{"formula": "UNiC2", "sg": "P4/nmm", "xc": "DFT-r2SCAN", "remark": "doubtful", "E_f [eV atom⁻¹]": -0.26}
{"formula": "Zn3HfSnO7", "sg": "I4mm, No. 107", "xc": "MS-PBEl", "remark": "doubtful: it includes the strain energy of another functional's geometry", "E_f [eV atom⁻¹]": -1.37}
{"formula": "Ga5B3N7Sb", "sg": "P3m1, No. 156", "xc": "rVV10", "E_f [eV atom⁻¹]": -0.29}
{"formula": "Hf2NbWC4", "sg": "C2/m, No. 12", "xc": "SevenNet-0 (machine-learned potential)", "E_f [eV atom⁻¹]": -0.64}
{"formula": "Zr2NbGe2", "sg": "P4/mbm, No. 127", "xc": "AM05", "remark": "doubtful: it includes the strain energy of another functional's geometry", "E_f [eV atom⁻¹]": -0.83}
{"formula": "Na2H4InO4I", "sg": "P4/nmm, No. 129", "xc": "DFT-r2SCAN", "E_f [eV atom⁻¹]": -1.40}
{"formula": "SrCuSb", "sg": "P6_3/mmc, No. 194", "xc": "DFT-PBEsol", "E_f [eV atom⁻¹]": -0.71}
{"formula": "Cm3CdO4", "sg": "R-3m, No. 166", "xc": "DFT-PBEsol", "E_f [eV atom⁻¹]": -2.29}
{"formula": "Ti3MoC3N", "sg": "R3m", "xc": "BLYP", "remark": "doubtful: it includes the strain energy of another functional's geometry", "E_f [eV atom⁻¹]": -1.01}
{"formula": "MgNa2SnS4", "sg": "I-4, No. 82", "xc": "PET-OMat-S (machine-learned potential)", "remark": "doubtful: it relaxed to a cell whose proportions differ from the given one's by over 8%", "E_f [eV atom⁻¹]": -1.00}
{"formula": "V3MnGa2C2", "sg": "P-3m1, No. 164", "case": "P-3m1-ordered, unlike-pair fraction 0%", "xc": "DFT-r2SCAN", "E_f [eV atom⁻¹]": -0.51}
{"formula": "SrLaFe2O5", "sg": "P4/mmm, No. 123", "xc": "DFT-r2SCAN", "E_f [eV atom⁻¹]": -2.49}
{"formula": "Ba5Sr3Ca2Zn2", "sg": "I4mm, No. 107", "case": "I4mm-ordered, unlike-pair fraction 47%", "xc": "r²SCAN+SOC", "remark": "doubtful: it includes the strain energy of another functional's geometry", "E_f [eV atom⁻¹]": -0.06}
{"formula": "cubic LaNiO3", "xc": "RPA@r²SCAN", "E_f [eV atom⁻¹]": -2.33}
{"formula": "V2SSe3", "sg": "Pmm2, No. 25", "xc": "DFT-HSE06", "remark": "doubtful: it includes the strain energy of another functional's geometry", "E_f [eV atom⁻¹]": -0.89}
{"formula": "Mn3Co4Si", "sg": "P4/mmm, No. 123", "xc": "DFT-r2SCAN", "E_f [eV atom⁻¹]": -0.31}
{"formula": "CaFePdSi2", "sg": "I-4m2", "xc": "DFT-r2SCAN", "E_f [eV atom⁻¹]": -0.51}
{"formula": "Pb4SnS5", "sg": "R-3m, No. 166", "xc": "SOGGA", "E_f [eV atom⁻¹]": -0.51}
{"formula": "Sr2Hf2ZrO8", "sg": "C2/m", "xc": "DFT-PBEsol", "E_f [eV atom⁻¹]": -3.46}
{"formula": "Hg2Ge2PAs3", "sg": "P1, No. 1", "xc": "DFT (LDA)", "remark": "doubtful: it includes the strain energy of another functional's geometry", "E_f [eV atom⁻¹]": 0.01}
{"formula": "InScN2", "sg": "P3m1, No. 156", "xc": "DFT-r2SCAN", "E_f [eV atom⁻¹]": -1.03}
{"formula": "Li2MnGeSe4", "sg": "I-42m, No. 121", "xc": "PET-OMat-S (machine-learned potential)", "E_f [eV atom⁻¹]": -0.72}
{"formula": "Cr6Al2GaB6", "sg": "C2/m", "xc": "SevenNet-0 (machine-learned potential)", "E_f [eV atom⁻¹]": -0.51}
{"formula": "Ag2CdGeS3Se", "sg": "Cm, No. 8", "xc": "DFT-r2SCAN", "E_f [eV atom⁻¹]": -0.43}
{"formula": "HfIrIn5", "sg": "P4/mmm, No. 123", "xc": "DFT-HSE06", "E_f [eV atom⁻¹]": -0.22}
{"formula": "C6H5BrN2", "sg": "P-1, No. 2", "xc": "DFT (LDA)", "E_f [eV atom⁻¹]": -0.13}
{"formula": "KGaTe2", "sg": "I-42d, No. 122", "xc": "DFT-r2SCAN", "E_f [eV atom⁻¹]": -0.81}
{"formula": "Fe5Mn3", "sg": "I4/mmm, No. 139", "xc": "DFT-r2SCAN", "remark": "doubtful", "E_f [eV atom⁻¹]": 0.18}
{"formula": "NaTaO2", "sg": "P6_3/mmc, No. 194", "xc": "SevenNet-0+D3(BJ) (machine-learned potential)", "E_f [eV atom⁻¹]": -2.32}
{"formula": "Co2CuPtIr2Si6", "sg": "Pm, No. 6", "xc": "DFT-r2SCAN", "remark": "doubtful: the cells may differ in a second way, such as a distortion that only some of them made, so their differences needn't come from the stated change", "E_f [eV atom⁻¹]": -0.34}
{"formula": "CoCrCl6", "sg": "R-3", "xc": "DFT-r2SCAN", "E_f [eV atom⁻¹]": -1.03}
{"formula": "TiTaRu3Al3", "sg": "Pmm2", "xc": "DFT-PBEsol", "E_f [eV atom⁻¹]": -0.40}